Computed values

Pd₈Cr(301) slab (I4/mmm)
functional: r²SCAN
remark: on (301), S next to Cr, H to Pd
barrier to splitting adsorbed H2S in r2SCAN: 0.04 eV
transition-state energy for splitting H2S in r2SCAN: -0.823 eV

Ba3AlAs3 (Cmce)
functional: HSE06
calculated least direct gap: 1.30 eV

BaP₁₀ (Cmc2₁)
functional: HSE06
magnetic moment: 0.0 μB per atom

Rb3(SeH)Se (P21/c), (130) surface
functional: r²SCAN+rVV10
surface energy: 0.2 J/m²

AlCdSbTe (R3m)
functional: r²SCAN+rVV10
density: 5.09 g/cm³
energy above competing phases: 15 meV/atom
cohesive energy: 2.94 eV/atom

BiI3-type vanadium(III) bromide
functional: optB88-vdW
magnetic moment: 0.5 μB per atom

Zn₂Ir₂Ba(001) slab (I4/mmm)
functional: the study of adsorption in HSE06+D4 (starting from r²SCAN's structures)
adsorption energy of C by HSE06+D4: 0.73 eV
adsorption energy of O by HSE06+D4: -0.68 eV
adsorption energy of C less that of O by HSE06+D4: 1.41 eV

Li₄F₃ (P4/mmm)
functional: r²SCAN
bulk modulus: 34 GPa

Co14Al (P42/mnm), interstitial Ne
functional: r²SCAN
volume that one added Ne atom takes up: 18.9 Å³
change of the cell's net moment with one Ne atom added: -0.40 μB

Ge4SeS3 (P-1)
functional: r²SCAN+D4
magnetic moment: 0.0 μB per atom

Cd₂OS (I4̄2d)
functional: r²SCAN
formation energy: -1.0 eV per atom

Sr(AsF6)2 (P-4m2)
functional: HSE06+D3
formation energy: -2.6 eV per atom

IrFeBr₆ (P3̄1c)
functional: r²SCAN+U+rVV10
largest atomic moment: 3.98 μB
magnetisation: 0.00 T
lead of parallel spins over the best other order: -9 meV per magnetic atom

KGe₃P₃ (Pmc2₁)
functional: HSE06
calculated band gap: 1.9 eV

Ta₄C₂N (R3̄m)
functional: r²SCAN
shear modulus: 168 GPa
Young's modulus: 423 GPa

anti-CdI2-type Ti2O (P-3m1)
functional: r²SCAN+rVV10
volume: 12 Å³ per atom

HfZn₂O₄ (C2/m)
functional: HSE06
calculated least direct gap: 4.55 eV
density: 6.86 g/cm³
energy above competing phases: 56 meV/atom

Pt₃La₂Ge (Pmm2)
functional: r²SCAN
volume: 23 Å³ per atom

In₇Ba₆O₁₆ (I4̄3d)
functional: r²SCAN
bulk modulus: 65 GPa

Ti4Ni2P3 (Amm2), interstitial P
functional: r²SCAN
binding energy of one added P atom: -1.13 eV
volume that one added P atom takes up: 18.9 Å³
change of the cell's net moment with one P atom added: 0.00 μB

IrSrGe₃ (I4mm)
functional: r²SCAN
share of the equilibrium shape on {001}: 0.0 %

Zn₃SeS₂ (Cc)
functional: r²SCAN
density: 4.56 g/cm³
energy above competing phases: 6 meV/atom
cohesive energy: 3.07 eV/atom

ordered Zr₀.₅Ti₀.₅Co₂(311) slab (F4̄3m)
functional: r²SCAN
surface energy: 2.4 J/m²

PtCaSi₂ (Cmcm)
functional: r²SCAN
density: 6.51 g/cm³
energy above competing phases: 10 meV/atom
cohesive energy: 5.13 eV/atom
states at Fermi level: 0.36 per eV per atom